DFT results

- MgSnP2 in I-42d, V_P^{0}, P-rich conditions: DFT (r2SCAN) unrelaxed formation energy 2.50 eV, change of net moment 1 μB
- ordered In0.25Al0.75As in P-43m, V_As^{0}, As-rich conditions: DFT (r2SCAN) unrelaxed formation energy 4.63 eV, change of net moment 1 μB